DFT results

We ran SCAN on Ca2TiSnO6 (space group P4/mmm) (remark: doubtful) and found that its electron effective mass m* is 0.71 m₀.

When β-Zn2V2O7 (-3.6% uniaxial strain along [100]) is calculated with PBEsol, the electron effective mass m* is 1.39 m₀.

When In3AlPAs3 (space group R3m, rhombohedral) (-0.75% biaxial strain in the (0001) plane) is calculated with PBE+D3(BJ), the electron effective mass m* is 0.04 m₀.

When MgZnO2 (space group R-3m, rhombohedral) (+2.4% uniaxial strain along [0001], other dimensions held) is calculated with r2SCAN, the electron effective mass m* is 0.28 m₀.

We ran GLLB-SC on SiO2 (space group C2/c, monoclinic) (-3% uniaxial strain along [010]) and found that its electron effective mass m* is 0.57 m₀. In the lab, SiO2 (amorphous) shows an electron mass of 0.5 m_e (film, tunnelling effective mass, thermally grown thin oxide, Fowler-Nordheim tunnelling).

We ran rev-vdW-DF2 on GeBr4 (space group P21/c, monoclinic) (at 2 GPa) (remark: doubtful) and found that its electron effective mass m* is 0.64 m₀.

When Pd3Nb2S8 (space group Pbam, orthorhombic) (on the lattice of Pd3Nb2Se8) is calculated with optB88-vdW (remark: doubtful: a control may not isolate what it is meant to, or may not be quite as described), the electron effective mass m* is 0.84 m₀.

We ran PBE on SrCaTi2O6 (space group I-42m, tetragonal) (remark: doubtful) and found that its electron effective mass m* is 0.83 m₀.